DFT results

compound, symmetry, system, method, remark, result
trigonal lithium niobate, -, Nb-site Ru, HSE06 hybrid DFT, a further charge may be stable, maximum stable charge state 3 e; lowest stable net charge -3 e
InAl7N8, Cm, "Ir on Al's site, an ordered alloy, on the 4b site with 4 N neighbours at a mean 1.90 Å", r2SCAN with HSE06 band edges, -, maximum stable charge state 2 e; lowest stable net charge -2 e
cubic aluminum arsenide, -, interstitial O, HSE06 hybrid DFT, a further charge may be stable; a lower state may be missing; this method missed its lab check, maximum stable charge state 0.00 e; lowest stable net charge -2 e
4H-silicon carbide, -, "C-site Au, site 2b, first coordination shell 4 × Si, average site–Si distance 1.88 Å", DD-RSH-CAM, a further charge may be stable, maximum stable charge state 3 e; lowest stable net charge -1 e
zincblende gallium antimonide, -, Sb-site Sn, r2SCAN+rVV10 with HSE06 band edges, this method missed its lab check, maximum stable charge state 0.00 e; lowest stable net charge -1 e
zincblende aluminum phosphide, -, interstitial Mg, HSE06 hybrid DFT, a lower state may be missing; a further charge may be stable; this method missed its lab check, maximum stable charge state 2 e; lowest stable net charge 0.00 e
argutite (germanium dioxide), -, Ge-site Ga, r2SCAN with HSE06 band edges, a further charge may be stable; this method missed its lab check, maximum stable charge state 0.00 e; lowest stable net charge -1 e
GeSi3, "P-4m2, No. 115", "Ge-site Au, ordered alloy", HSE06 hybrid DFT, this method missed its lab check, maximum stable charge state 1 e; lowest stable net charge -1 e
zincblende zinc selenide, -, Zn-site Y, r2SCAN with HSE06 band edges, this method missed its lab check, maximum stable charge state 1 e; lowest stable net charge 0.00 e
hafnon (hafnium silicate), -, Hf-site Ge, DD-RSH-CAM, the carriers may be the host's own; a charge may not be stable; a further charge may be stable, maximum stable charge state 2 e
2H-tungsten diselenide, -, W-site In, DD-RSH-CAM, this method missed its lab check, maximum stable charge state 0.00 e; lowest stable net charge -2 e
alpha-calcium fluoride, -, F-site S, DD-RSH-CAM, a further charge may be stable; the carriers may be the host's own; a charge may not be stable; this method missed its lab check, maximum stable charge state 5 e
ZrO2, P42/nmc, As on O's site, r2SCAN with HSE06 band edges, this method missed its lab check, maximum stable charge state 7 e; lowest stable net charge -1 e
BN, F-43m, interstitial O, HSE06 hybrid DFT, a lower state may be missing; this method missed its lab check, maximum stable charge state 1 e
CdI2-type hafnium disulfide, -, Hf-site In, DD-RSH-CAM, a lower state may be missing; a charge may not be stable; a further charge may be stable; this method missed its lab check, maximum stable charge state 1 e; lowest stable net charge -1 e
anatase titanium dioxide, -, O-site Br, DD-RSH-CAM, a further charge may be stable; this method missed its lab check, maximum stable charge state 7 e; lowest stable net charge 0.00 e